Computed values

Crystal & Symmetry & System & Functional & Remark & Electron band mass [m0] & experiment \\
\hline
γ-CuBr & - & - & PBEsol+D3(BJ) & - & 0.12 & electron mass = 0.25 m_e (cubic (Td), single crystal) \\
ordered Ba$_3$Si$_{0.5}$Ge$_{0.5}$O$_5$ & I-42m, No. 121 & - & GLLB-SC & - & 0.56 & - \\
W2Mo2S7Se & P3m1 & +1% biaxial strain in the (0001) plane & GFN1-xTB (tight binding) & doubtful: it relaxed to a cell whose proportions differ from the given one's by over 8% & 0.82 & - \\
Cs2SnBrClI4 & I4mm & +3% biaxial strain in the (001) plane & MS2 & - & 0.40 & - \\